Calculated properties

DFT (PBEsol) gives a (0001)-oriented surface of hcp palladium (11.4 Å thick film) a ⟨dNN⟩ of 2.719 angstrom, an extent of the slab's atomic coordinates along the surface normal of 9.087 angstrom and a separation of the closest pair of atoms of 2.719 angstrom. PBE+D3 gives the (11-20) surface of Hg2SSe (P3m1) (8.5 Å film) (remark: doubtful: it includes the strain energy of another functional's geometry) a specific surface energy of 0.3 J m⁻². SevenNet-l3i5 (machine-learned potential) predicts that Ti substituting for Na in C15 NaPt2 (Fd-3m) (1 in 8) has a ΔE_sub of -0.9 eV. SevenNet-0+D3(BJ) (machine-learned potential) predicts that Hf2SnS6 (C2/m) has a bulk modulus of 41 GPa. DFT (PBEsol) predicts that the (10-10) surface of KAgBr2 (P-3m1) (11.0 Å film) has an ionisation energy of 5.3 eV. DFT (PBEsol) gives VGe2Sb (R3m, rhombohedral) a cell length a of 3.633 angstrom, a cell length c of 20.10 angstrom, a ρ of 6.894 g cm⁻³, a ⟨dNN⟩ of 2.571 angstrom and a separation of the closest pair of atoms of 2.519 angstrom. DFT (PBEsol) gives Hg replacing Ga in SnGaCu6 (P-6m2, hexagonal) (1-in-6 replacement) a ΔE_sub of 0.6 eV. rev-vdW-DF2 gives O replacing N in molybdenum mononitride (P6_3/mmc, hexagonal) (doped with 25% oxygen) a density of states within about 0.4 eV of the Fermi energy of 0.585 states/eV per atom. DFT (PBE) predicts that TaNbN (P4/nmm) has a cell length a of 3.149 angstrom, a cell length c of 8.011 angstrom, a ρ of 12.03 g cm⁻³, a ⟨dNN⟩ of 2.228 angstrom and a separation of the closest pair of atoms of 2.225 angstrom. DFT (r2SCAN) predicts that neutral Cu at an interstitial site in rucklidgeite (Bi2PbTe4) (R-3m, rhombohedral) (pure-element reservoirs, 28-atom supercell) (remark: doubtful: it includes the strain energy of another functional's geometry) has an E_form of 1.1 eV. DFT (PBE) gives a (11-20)-oriented surface of wurtzite gallium arsenide (12.2 Å thick film) a ⟨dNN⟩ of 2.474 angstrom, an extent of the slab's atomic coordinates along the surface normal of 10.59 angstrom and a separation of the closest pair of atoms of 2.445 angstrom. DFT (PBEsol) predicts that a neutral Si-site vacancy in ordered Si0.5Ge0.5 (Pmma, orthorhombic) (biaxially strained by +3% in the (010) plane ({110} in cubic notation), cell of 32 atoms) has a mean outward displacement of first-shell atoms from the defect site of -0.093 angstrom and a displacement d_max of the most displaced host atom of 0.328 angstrom. PET-OMat-S (machine-learned potential) gives a (100)-oriented surface of Al9NbTa2 (C2/m, monoclinic) (6.8 Å thick film) a specific surface energy of 1.7 J m⁻². DFT (PBE) gives a (001)-oriented surface of cubic platinum dibismuthide (6.8 Å thick film) a work function of 4.2 eV. PBE+D3(BJ) gives a sheet of In3GaSe4 (Cm) (2 layers) (remark: doubtful) an E_vac − E_CBM of 4.5 eV. AM05 predicts that Cu5Ni2 (C2/m, monoclinic) has a density of states within about 0.2 eV of the Fermi energy of 0.604 states/eV per atom.